DFT results

BaNiSi (space group P4/nmm), (101) surface, 11.1 Å film by rMS-RPBEl → WF 2.92 eV
Y₄C₂Te, (112̄0) thin film, thickness ≈ 7 Å, indices referred to the ordered cell, Se substituted for the outermost Te by r²SCAN → WF 2.71 eV
Ru2RhCo3 (space group P3m1), (11-20) surface, 3.9 Å film by HSE06 (remark: doubtful) → WF 4.38 eV
scandium indium sulfide Sc₈InS₄ (space group I4/m), (101) surface, thickness t = 10.3 Å by r²SCAN → WF 3.26 eV
intermetallic Mo₅Ag (100) (space group C2/m), thickness t = 7.7 Å by r²SCAN+SOC → WF 3.92 eV
intermetallic Ti₃Ir (010) (space group Immm), thickness t = 4.4 Å by HSE06 → WF 4.36 eV
vanadium tantalum carbide VTaC₂ (space group C2/m), (100) surface, thickness t = 6.5 Å by r²SCAN+SOC → WF 3.73 eV
intermetallic Sc₂Rh₄ZnSn (101̄0) (space group R3̄m), thickness t = 5.1 Å by PBEsol → WF 3.97 eV
Mg5La4Y (space group P4/mmm), (101) surface, 11.4 Å film by r²SCAN+SOC → WF 2.96 eV
intermetallic IrCo₄Pt (101̄0) (space group P3̄m1), thickness t = 9.0 Å by PBEsol → WF 4.95 eV
intermetallic Nb₂Co (101) (space group I4/mcm), thickness t = 5.7 Å by r²SCAN+rVV10 → WF 4.22 eV
AuCuSnBi (space group P3m1), (11-20) surface, 6.5 Å film by r²SCAN → WF 4.50 eV
HfZrCu3 (space group Cmcm), (010) surface, 12.6 Å film by r²SCAN+SOC → WF 3.42 eV
Y5Bi4Se (space group I4/m), (100) surface, 4.8 Å film by HISS → WF 3.57 eV
PdSe (palladium monoselenide) (space group R3m), (112̄0) surface, thickness t = 15.9 Å by r²SCAN → WF 5.26 eV
scandium hafnium zirconium nitride ScHf₂Zr₃N₆ (space group C2/m), (010) surface, thickness t = 4.8 Å by PBEsol → WF 3.40 eV
ordered In₀.₇₅Al₀.₂₅Sb (100) (space group C2/m), thickness t = 21.0 Å by HSE06 → WF 4.55 eV
Zr2InAl (space group I-4m2), (100) surface, 10.4 Å film by r²SCAN → WF 3.84 eV
intermetallic Pd₃Au₃Ag (0001) (space group P6₃/m), thickness t = 11.7 Å by r²SCAN → WF 5.22 eV
intermetallic NbCo (010) (space group Pnma), thickness t = 4.0 Å by r²SCAN → WF 4.49 eV
intermetallic CaSc₂Pd₂ (100) (space group P4/mbm), thickness t = 3.9 Å by PBEsol → WF 3.41 eV
barium calcium antimonide BaCaSb (space group P4/nmm), (100) surface, thickness t = 7.4 Å by HSE06 → WF 2.83 eV
intermetallic Ta₃Cr, (110) thin film, ca. 9 Å thick by vdW-DF-cx → WF 4.30 eV
intermetallic Pt₂PdNi₃ (112̄0) (space group P3m1), thickness t = 8.0 Å by WC → WF 4.79 eV
intermetallic PtAgBi₂ (101̄0) (space group P3̄m1), thickness t = 3.8 Å by r²SCAN+SOC (remark: doubtful) → WF 4.31 eV
ordered Sr₀.₂₅Ca₀.₇₅Cu (112̄0) (space group P3m1), thickness t = 6.2 Å by r²SCAN → WF 3.15 eV
intermetallic Pt₂SnBi (001) (space group Pmmn), thickness t = 14.8 Å by WC → WF 4.12 eV
intermetallic LuSn₂ (001) (space group Cmcm), thickness t = 4.3 Å by HSE12 → WF 3.60 eV
SrCo4Ge6 (space group I-42m), (001) surface, 4.3 Å film by HSE06 → WF 4.86 eV
ordered Zr₀.₅Ti₀.₅As (112̄0) (space group P3̄m1), thickness t = 7.4 Å by r²SCAN → WF 4.21 eV
NiAs-type titanium(II) sulfide (112̄0), thickness t = 14.4 Å by PBEsol → WF 3.74 eV
intermetallic YAu₃Ga₂ (110) (space group C2/m), thickness t = 8.5 Å by PBEsol → WF 3.99 eV